First-principles data

* LiAuF<sub>6</sub> in R-3: r2SCAN+rVV10 elastic shear modulus 22 GPa, E 54 GPa
* Ba<sub>2</sub>Ta<sub>2</sub>O<sub>7</sub> in I4/mmm: HSE calculated bandgap energy 3.73 eV
* Zr<sub>3</sub>NbN<sub>4</sub> in Cmmm: r²SCAN compression modulus 275 GPa
* Cs<sub>2</sub>Sb<sub>2</sub>TeSe<sub>3</sub> in P-1: r2SCAN+rVV10 net magnetization 0.00 Bohr magnetons per atom
* Ba<sub>8</sub>O(O<sub>2</sub>)<sub>7</sub> in C2/m: DD-RSH-CAM with spin-orbit coupling calculated bandgap energy 5.62 eV
* NbReO<sub>6</sub> in P2<sub>1</sub>: HSE calculated smallest direct band-gap energy E<sub>g</sub>,dir 2.99 eV, calculated E<sub>gap</sub> with SO coupling 2.70 eV
* LaMg<sub>3</sub>Sb<sub>3</sub> in R-3: r2SCAN+rVV10 cell volume per atom 30.8 Å³/atom
* BaPbO<sub>2</sub> in C2/c: r²SCAN cell volume per atom 20.1 Å³/atom
* K<sub>3</sub>Pd<sub>8</sub>Hg in R3m: r²SCAN cell volume per atom 19.8 Å³/atom
* NaCu2Mn2V3O12 in C2/c: HSE calculated bandgap energy 0.90 eV
* Y2C2Sb in C2/m, (100) surface: r2SCAN+rVV10 workfunction 3.71 eV
* alpha-Ga<sub>2</sub>O<sub>3</sub>, (0001) facet: r2SCAN+rVV10 surface energy σ 1.48 J m⁻²